DFT results

When vacancy-mediated migration of magnesium in TiSi₂ (titanium disilicide) (Fddd) (substitutional on the Si site, paired with V_Si, lattice parameters a < b < c) is calculated with optB86b-vdW on r2SCAN geometries (remark: the same calculation in r2SCAN missed its lab check), the activation energy of diffusion at a fixed vacancy concentration is 0.59 eV.
We ran PBEsol on r2SCAN geometries on vacancy-mediated migration of ruthenium in CoSi₂ (cobalt disilicide) (Fm-3m) (Co-site substitutional–vacancy pair, vacancy also on the Co site) (remark: the same calculation in r2SCAN missed its lab check; an upper bound) and found that its activation energy of diffusion at a fixed vacancy concentration is 2.11 eV.
When vacancy-mediated migration of silver in TaN (tantalum mononitride) (P-6m2) (Ta-site substitutional–vacancy pair, vacancy also on the Ta site) is calculated with optB86b-vdW on r2SCAN geometries (remark: the same calculation in r2SCAN missed its lab check), the activation energy of diffusion at a fixed vacancy concentration is 2.44 eV.
We ran PBEsol on r2SCAN geometries on W migration by the vacancy mechanism in Nb2N (P-31m) (on Nb's site, paired with a vacancy of Nb) (remark: the same calculation in r2SCAN missed its lab check) and found that its activation energy of diffusion at a fixed vacancy concentration is 3.54 eV.
When vacancy-mediated migration of aluminum in ZrN (zirconium mononitride) (Fm-3m) (N-site substitutional–vacancy pair, vacancy also on the N site) is calculated with PBEsol on r2SCAN geometries (remark: the same calculation in r2SCAN missed its lab check), the activation energy of diffusion at a fixed vacancy concentration is 2.32 eV.
We ran r2SCAN on vacancy-mediated migration of aluminum in Ru-Ti compound RuTi (Pm-3m) (Ru-site substitutional–vacancy pair, vacancy also on the Ru site) (remark: this method missed its lab check; a structure wasn't relaxed in its final electronic state; an upper bound) and found that its activation energy of diffusion at a fixed vacancy concentration is 4.30 eV.
When vacancy-mediated migration of ruthenium in ZrB₂ (zirconium boride) (P6/mmm) (Zr-site substitutional–vacancy pair, vacancy also on the Zr site) is calculated with r2SCAN (remark: this method missed its lab check; may not be converged with the cell's size; an upper bound), the activation energy of diffusion at a fixed vacancy concentration is 4.37 eV.
We ran RPBE on r2SCAN geometries on vacancy-mediated migration of lithium in Ti₅Si₃ (pentatitanium trisilicide) (P6₃/mcm) (Ti-site substitutional–vacancy pair, vacancy also on the Ti site) (remark: the same calculation in r2SCAN missed its lab check) and found that its activation energy of diffusion at a fixed vacancy concentration is 2.32 eV.
We ran RPBE on r2SCAN geometries on vacancy-mediated migration of tungsten in Mo₂N (dimolybdenum nitride) (I4₁/amd) (Mo-site substitutional–vacancy pair, vacancy also on the Mo site) (remark: the same calculation in r2SCAN missed its lab check; the host's order may not be its lowest; the perfect host can distort, which makes this less sure; the ideal crystal is unstable in this method; may not be converged with the cell's size; a lower path may be missing) and found that its activation energy of diffusion at a fixed vacancy concentration is 2.74 eV.
When vacancy-mediated migration of gold in TiN (titanium mononitride) (Fm-3m) (N-site substitutional–vacancy pair, vacancy also on the N site) is calculated with RPBE on r2SCAN geometries (remark: the same calculation in r2SCAN missed its lab check), the activation energy of diffusion at a fixed vacancy concentration is 3.05 eV.
When Cu migration by the vacancy mechanism in RuAl (Pm-3m) (on Al's site, paired with a vacancy of Al) is calculated with r2SCAN (remark: this method missed its lab check; a structure wasn't relaxed in its final electronic state; an upper bound; the vacancy wasn't relaxed in its final electronic state), the activation energy of diffusion at a fixed vacancy concentration is 3.24 eV.
We ran PBEsol on r2SCAN geometries on vacancy-mediated migration of ruthenium in TiB₂ (titanium diboride) (P6/mmm) (Ti-site substitutional–vacancy pair, vacancy also on the Ti site) (remark: the same calculation in r2SCAN missed its lab check; may not be converged with the cell's size) and found that its activation energy of diffusion at a fixed vacancy concentration is 5.11 eV.
When Li migration by the vacancy mechanism in TaSi2 (P6222) (on Si's site, paired with a vacancy of Si) is calculated with optB86b-vdW on r2SCAN geometries (remark: the same calculation in r2SCAN missed its lab check; a lower, disordered structure isn't counted), the activation energy of diffusion at a fixed vacancy concentration is 0.72 eV.
When vacancy-mediated migration of silver in HfN (hafnium mononitride) (Fm-3m) (Hf-site substitutional–vacancy pair, vacancy also on the Hf site) is calculated with optB86b-vdW on r2SCAN geometries (remark: the same calculation in r2SCAN missed its lab check), the activation energy of diffusion at a fixed vacancy concentration is 3.61 eV.
When Al migration by the vacancy mechanism in Ta4N3 (I4/mmm) (an ordered alloy, on Ta's site, paired with a vacancy of Ta) is calculated with r2SCAN (remark: this method missed its lab check), the activation energy of diffusion at a fixed vacancy concentration is 3.88 eV.
When vacancy-mediated migration of molybdenum in Ta₂N (tantalum heminitride) (P-31m) (Ta-site substitutional–vacancy pair, vacancy also on the Ta site) is calculated with r2SCAN (remark: this method missed its lab check), the activation energy of diffusion at a fixed vacancy concentration is 3.39 eV.